Calculated properties

| Formula | Space group | System | Method | Remark | Result | experiment |
|---|---|---|---|---|---|---|
| In0.4375Ga0.5625As/In0.4375Al0.3125Ga0.25P heterojunction (substrate: GaAs(001)) | - | - | HSE06 with spin–orbit coupling | - | hole barrier from the first layer into the second 0.809 eV; calculated first layer's gap 0.784 eV | - |
| Te2O5(001) with a hexagonal GaN(10-10) overlayer | - | - | r2SCAN+rVV10 with HSE06 band edges | - | valence offset (film less substrate) 1.13 eV; conduction offset (film less substrate) 0.997 eV | - |
| Pd on InP(110) | - | - | r2SCAN with HSE06 band edges | this method failed a lab check: a barrier's change between two contacts on one III–V crystal; this method failed a lab check: a barrier's change between two nitrides or other such compounds on Si or Ge | electron barrier 0.398 eV; hole barrier 0.938 eV | Pd on InP: Schottky barrier for electrons = 0.41 eV (300 K, n-type, highest reported value), Schottky barrier for holes = 0.9 eV ((100) face, 300 K, p-type, chemically etched surface, C-V) |
| In0.5Ga0.5As/GaAs0.4375Sb0.5625 heterojunction (substrate: InP(001)) | - | - | HSE06 with spin–orbit coupling | - | electron barrier from the first layer into the second 0.470 eV; hole barrier from the first layer into the second -0.429 eV; calculated first layer's gap 0.652 eV; calculated second layer's gap 0.693 eV | - |
| orthorhombic InZnNS | Pca21, orthorhombic | - | DFT-r2SCAN | - | volume 17 Å³/atom | - |
| RbF(100)/SrSnO3(010) interface | - | - | r2SCAN+rVV10 | - | work of separation 1.71 J/m²; shortest distance across 2.15 Å; interface dipole -2.38 eV | - |
| LaS(100)/Zr(0001) interface, coincidence cell 2 | - | - | r2SCAN+rVV10 | - | work of separation 1.78 J/m²; shortest distance across 2.65 Å; contact potential -2.35 eV | - |
| ZrNBr on HfSeS | - | - | r2SCAN+rVV10 | - | binding energy 13.5 meV/Å²; spacing 3.42 Å; interface dipole -0.0689 eV | - |
| lithium-intercalated graphite (LiC6) | - | - | DFT-r2SCAN | - | formation energy 0.0 eV/atom | - |
| TaN(10-11) (P-62m)/ZnSiN2(010) interface | - | - | r2SCAN+rVV10 | this method failed a lab check: work of separation | work of separation 2.34 J/m² | - |
| Ag(111)/TeO3(0001) interface | - | - | r2SCAN+rVV10 | this method failed a lab check: work of separation | work of separation 2.31 J/m² | - |
| tetragonal Zr3Ru intermetallic | P4/mmm, tetragonal | (102) surface plane | DFT-r2SCAN | - | work function 4.1 eV | - |
| bilayer Mn2Ga2S5 | - | - | r2SCAN+rVV10 | this method failed a lab check: work of separation | work of separation 0.267 J/m² | - |
| In0.4375Ga0.5625As/GaAs0.5Sb0.5 heterojunction (substrate: In0.5Al0.5As(001)) | - | - | HSE06 with spin–orbit coupling | - | electron barrier from the first layer into the second 0.459 eV; hole barrier from the first layer into the second -0.350 eV; calculated first layer's gap 0.645 eV; calculated second layer's gap 0.754 eV | - |
| TiN(100)/Li3Sb(110) interface, coincidence cell 2 | - | - | r2SCAN+rVV10 | this method failed a lab check: work of separation | work of separation 0.704 J/m² | - |
| BiMgZnInO6 | R3 | - | DFT-r2SCAN | - | density 7.12 g/cm³; energy above competing phases 34 meV/atom; cohesive energy 4.18 eV/atom | - |